1. C7Cl9N in Fdd2: r2SCAN+D4 energy of formation -0.1 eV/atom
2. monoclinic C18H8Se4 in P21/c, #14: r2SCAN+D3(BJ) energy of formation 0.1 eV/atom
3. tetragonal Nb4In3 in I4/mmm, #139: PET-OMat-S (machine-learned potential) energy of formation 0.1 eV/atom
4. monoclinic MgZrSi2O7 in C2, #5: HSE06 hybrid DFT energy of formation -3.2 eV/atom